DFT results

At the HSE06 on r2SCAN geometries level, an In atom (bonded to 5 O; to 6 O without the defect; 2.50 Å from the defect) at an O vacancy (charge 0; the missing O was bonded to 2 In and 2 Zn; nearest metals Zn at 1.4 Å, In at 1.8 Å, Zn at 1.9 Å, In at 2.5 Å and In at 3.5 Å) in a-InGaZnO (In:Ga:Zn = 2:1:3) (remark: such values missed their lab check, which had only other elements; a learned potential made the glass) shows a quadrupole coupling C_Q of ¹¹⁵In of 169 MHz. At the r2SCAN with semicore states level, an In atom (bonded to 6 O at 2.15 to 2.28 Å) in a-InZnO (In:Zn = 5:1) (no defects, quench #4) (remark: such values missed their lab check, which had only other elements; a learned potential made the glass) shows a quadrupole coupling C_Q of ¹¹⁵In of -87 MHz. At the DFT (r2SCAN) level, an In atom (bonded to 6 O; 2.83 Å from the defect) at an O vacancy holding two H (charge +2; as one H on metal and a hydroxyl; the missing O was bonded to 4 In; nearest metals In at 2.1 Å, In at 2.3 Å, In at 2.3 Å, In at 2.7 Å and Zn at 3.7 Å) in amorphous In-Zn oxide (In:Zn = 2:1) (remark: such values missed their lab check, which had only other elements; a learned potential made the glass) shows a quadrupole coupling C_Q of ¹¹⁵In of -210 MHz and a field-gradient asymmetry η of 0.17. According to HSE06 on r2SCAN geometries, an In atom (bonded to 6 O; 2.60 Å from the defect) at interstitial H (charge -1; as a hydroxyl; nearest metals In at 2.6 Å, In at 2.6 Å, Ga at 2.7 Å, In at 2.7 Å and Ga at 3.0 Å) in a-InGaZnO (In:Ga:Zn = 3:2:1) (remark: such values missed their lab check, which had only other elements; a learned potential made the glass; it may ionize in a larger cell; metals trap two of the electrons, and in HSE06 such forms are almost never as stable as charge +1) has a quadrupole coupling C_Q of ¹¹⁵In of 209 MHz. According to DFT (r2SCAN), an In atom (bonded to 5 O; 2.80 Å from the defect) at an O vacancy with one H 2.7 Å away (charge -1; as H on metal; the missing O was bonded to 1 In and 2 Zn; the metals nearest to the vacant site are Zn at 1.2 Å, Zn at 1.8 Å, In at 2.3 Å, Ga at 2.9 Å and Ga at 2.9 Å) in non-crystalline InGaZnO$_4$ (remark: such values missed their lab check, which had only other elements; a learned potential made the glass; metals trap two of the electrons, and in HSE06 such forms are almost never as stable as charge +1) has a quadrupole coupling C_Q of ¹¹⁵In of 238 MHz and a field-gradient asymmetry η of 0.51. At the LAK on r2SCAN geometries level, an In atom (bonded to 6 O at 2.15 to 2.30 Å) in a-InZnO (In:Zn = 1:5) (no defects, quench #6) (remark: such values missed their lab check, which had only other elements; a learned potential made the glass) shows a quadrupole coupling C_Q of ¹¹⁵In of 137 MHz. At the HSE06 on r2SCAN geometries level, an In atom (bonded to 6 O; 3.72 Å from the defect) at an O vacancy with one H 3.3 Å away (charge -1; as H on metal; the missing O was bonded to 2 Ga and 1 Zn; the metals nearest to the vacant site are Ga at 1.6 Å, In at 2.0 Å, Ga at 2.2 Å, Zn at 3.3 Å and In at 3.7 Å) in a-InGaZnO (In:Ga:Zn = 10:1:1) (remark: such values missed their lab check, which had only other elements; a learned potential made the glass; it may ionize in a larger cell; metals trap two of the electrons, and in HSE06 such forms are almost never as stable as charge +1; includes a lasting rearrangement of the glass) shows a quadrupole coupling C_Q of ¹¹⁵In of -219 MHz. At the HSE06 on r2SCAN geometries level, an In atom (bonded to 6 O; 2.69 Å from the defect) at interstitial H (charge -1; as a hydroxyl; nearest metals Zn at 2.6 Å, Ga at 2.7 Å, In at 2.7 Å, In at 2.7 Å and Zn at 3.1 Å) in amorphous In-Ga-Zn oxide (In:Ga:Zn = 2:1:1) (remark: such values missed their lab check, which had only other elements; a learned potential made the glass; it may ionize in a larger cell; metals trap two of the electrons, and in HSE06 such forms are almost never as stable as charge +1) shows a quadrupole coupling C_Q of ¹¹⁵In of 210 MHz. At the LAK on r2SCAN geometries level, an In atom (bonded to 6 O; 3.87 Å from the defect) at an O vacancy (charge +2; the missing O was bonded to 2 In and 1 Ga; nearest metals Ga at 2.0 Å, In at 2.3 Å, In at 2.6 Å, Ga at 2.9 Å and Ga at 3.7 Å) in amorphous In-Ga oxide (In:Ga = 2:1) (remark: such values missed their lab check, which had only other elements; a learned potential made the glass) shows a quadrupole coupling C_Q of ¹¹⁵In of -221 MHz. According to LAK on r2SCAN geometries, an In atom (bonded to 5 O; to 4 O without the defect; 3.83 Å from the defect) at an O vacancy holding one H (charge +1; as H on metal; the missing O was bonded to 2 Ga and 1 Zn; nearest metals Ga at 1.7 Å, Zn at 2.2 Å, Ga at 2.2 Å, Zn at 2.8 Å and Ga at 3.2 Å) in a-InGaZnO (In:Ga:Zn = 2:3:1) (remark: such values missed their lab check, which had only other elements; a learned potential made the glass; includes a lasting rearrangement of the glass) has a quadrupole coupling C_Q of ¹¹⁵In of -283 MHz. According to LAK on r2SCAN geometries, an In atom (bonded to 5 O and 1 H; to 6 O without the defect; 2.00 Å from the defect) at an O vacancy holding one H (charge +1; as H on metal; the missing O was bonded to 3 In; nearest metals In at 2.1 Å, In at 2.2 Å, In at 2.9 Å, In at 3.7 Å and In at 3.7 Å) in a-InGaZnO (In:Ga:Zn = 4:1:1) (remark: such values missed their lab check, which had only other elements; a learned potential made the glass; the sign means little, as η is near 1) has a quadrupole coupling C_Q of ¹¹⁵In of -135 MHz. At the DFT (r2SCAN) level, an In atom (bonded to 5 O; 3.85 Å from the defect) at an O vacancy with one H 2.7 Å away (charge -1; as H on metal; the missing O was bonded to 2 In and 1 Ga; the metals nearest to the vacant site are In at 1.5 Å, Ga at 1.7 Å, In at 2.9 Å, Zn at 3.2 Å and In at 3.3 Å) in a-InGaZnO (In:Ga:Zn = 3:1:1) (remark: such values missed their lab check, which had only other elements; a learned potential made the glass; metals trap two of the electrons, and in HSE06 such forms are almost never as stable as charge +1; includes a lasting rearrangement of the glass) shows a quadrupole coupling C_Q of ¹¹⁵In of 319 MHz and a field-gradient asymmetry η of 0.48. At the HSE06 on r2SCAN geometries level, an In atom (bonded to 4 O; to 5 O without the defect; 3.84 Å from the defect) at an O vacancy with two H 3.9 and 4.1 Å away (charge 0; as two H on metals; the missing O was bonded to 3 Ga; the metals nearest to the vacant site are Ga at 2.1 Å, Ga at 2.1 Å, Ga at 2.8 Å, Ga at 2.9 Å and Ga at 2.9 Å) in amorphous In-Ga oxide (In:Ga = 1:5) (remark: such values missed their lab check, which had only other elements; a learned potential made the glass; includes a lasting rearrangement of the glass) shows a quadrupole coupling C_Q of ¹¹⁵In of -95 MHz. At the LAK on r2SCAN geometries level, an In atom (bonded to 6 O at 2.10 to 2.35 Å) in non-crystalline In$_2$O$_3$ (no defects, quench #7) (remark: such values missed their lab check, which had only other elements; a learned potential made the glass) shows a quadrupole coupling C_Q of ¹¹⁵In of -231 MHz. According to HSE06 on r2SCAN geometries, an In atom (with a share of the trapped electrons; neighbours O at 2.23, 2.25, 2.25, 2.27 and 2.35 Å; nearest metal Zn at 2.96 Å; 1.68 Å from the defect) at an O vacancy (charge 0; the missing O was bonded to 2 In and 1 Zn; nearest metals In at 1.7 Å, In at 1.9 Å, Zn at 2.0 Å, Zn at 2.9 Å and Ga at 3.6 Å) in a-InGaZnO (In:Ga:Zn = 2:1:2) (remark: such values missed their lab check, which had only other elements; a learned potential made the glass) has a quadrupole coupling C_Q of ¹¹⁵In of -124 MHz and a field-gradient asymmetry η of 0.59. According to HSE06 on r2SCAN geometries, an In atom (bonded to 6 O; 3.85 Å from the defect) at an O vacancy (charge 0; the missing O was bonded to 2 Ga and 2 Zn; nearest metals Zn at 1.5 Å, Ga at 1.5 Å, Zn at 2.3 Å, Ga at 2.3 Å and Ga at 3.5 Å) in a-InGaZnO (In:Ga:Zn = 1:3:2) (remark: such values missed their lab check, which had only other elements; a learned potential made the glass) has a quadrupole coupling C_Q of ¹¹⁵In of 185 MHz. According to LAK on r2SCAN geometries, an In atom (bonded to 5 O; to 4 O without the defect; 2.72 Å from the defect) at interstitial H (charge -1; as a hydroxyl; nearest metals Ga at 2.6 Å, In at 2.7 Å, In at 2.9 Å, In at 2.9 Å and Ga at 2.9 Å) in a-InGaO (In:Ga = 1:1) (remark: such values missed their lab check, which had only other elements; a learned potential made the glass; metals trap two of the electrons, and in HSE06 such forms are almost never as stable as charge +1) has a quadrupole coupling C_Q of ¹¹⁵In of 311 MHz. According to LAK on r2SCAN geometries, an In atom (bonded to 5 O and 1 H; to 5 O without the defect; 2.10 Å from the defect) at an O vacancy holding two H (charge 0; as two H on metals; the missing O was bonded to 4 In; nearest metals In at 2.1 Å, In at 2.2 Å, In at 2.5 Å, In at 2.5 Å and Ga at 3.6 Å) in a-InGaZnO (In:Ga:Zn = 3:1:2) (remark: such values missed their lab check, which had only other elements; a learned potential made the glass) has a quadrupole coupling C_Q of ¹¹⁵In of 209 MHz. According to LAK on r2SCAN geometries, an In atom (bonded to 6 O; 3.98 Å from the defect) at interstitial H (charge -1; as H on metal; nearest metals In at 1.8 Å, In at 2.1 Å, In at 2.8 Å, In at 2.9 Å and In at 3.5 Å) in a-InGaO (In:Ga = 3:1) (remark: such values missed their lab check, which had only other elements; a learned potential made the glass; usually not the lowest form at this charge) has a quadrupole coupling C_Q of ¹¹⁵In of 182 MHz. At the r2SCAN with semicore states level, an In atom (bonded to 6 O at 2.06 to 2.40 Å) in a-InZnO (In:Zn = 1:2) (no defects, quench #5) (remark: such values missed their lab check, which had only other elements; a learned potential made the glass) shows a quadrupole coupling C_Q of ¹¹⁵In of -97 MHz. According to LAK on r2SCAN geometries, an In atom (bonded to 6 O at 2.03 to 2.46 Å) in a-InGaZnO (In:Ga:Zn = 1:2:1) (no defects, quench #7) (remark: such values missed their lab check, which had only other elements; a learned potential made the glass) has a quadrupole coupling C_Q of ¹¹⁵In of -245 MHz. According to r2SCAN with semicore states, an In atom (bonded to 5 O at 2.06 to 2.49 Å) in a-InGaZnO (In:Ga:Zn = 5:1:3) (no defects, quench #6) (remark: such values missed their lab check, which had only other elements; a learned potential made the glass) has a quadrupole coupling C_Q of ¹¹⁵In of -160 MHz.